Simulation summary

Within r2SCAN+rVV10, a Hf atom (bonded to 4 F, and to N of the surface) of intact adsorbed HfF4 on bare TiN (100) substrate (at a coverage of 0.86/nm²) is found to have a r(Hf-F) of 2.01 Å, a length of the Hf-N bond to the substrate of 1.96 Å and a z coordinate relative to the highest non-hydrogen atom of the slab without adsorbate of 2.0 Å.